Cs$_2$CuAuCl$_6$ (space group I4/mmm, no. 139); r2SCAN+rVV10; energy of formation -1.4 eV per atom
RbAgFe$_2$Br$_8$ (space group P-3, no. 147); hybrid DFT (HSE06); theoretical least direct gap 2.45 eV
FrYSe2 (space group R-3m); r2SCAN+rVV10; energy of formation -2.0 eV per atom
Sr$_2$Ru$_7$B$_8$ (space group P4$_2$/m, no. 84); DFT (r2SCAN); colour CIELAB (L*) 74; colour CIELAB (a*) 0.00; colour CIELAB (b*) 2; colour CIELAB (C*) 2